Calculated properties

At the full matrix elements in PBEsol, on HSE06's bands level, CdBe3Se4 (Pmn21) (carriers: holes) shows a hole mobility calculated with full matrix elements of 120 cm²/(V s).
According to full matrix elements in PBEsol, on HSE06's bands, YS2 (C2/m) has a hole mobility calculated with full matrix elements of 13 cm²/(V s).
At the full matrix elements in PBEsol, on HSE06's bands level, Al2InSb3 (Cmc21) shows a hole mobility calculated with full matrix elements of 840 cm²/(V s).
At the full matrix elements in PBEsol, on HSE06's bands level, SnSi (F-43m) (carriers: holes) shows a hole mobility calculated with full matrix elements of 1700 cm²/(V s).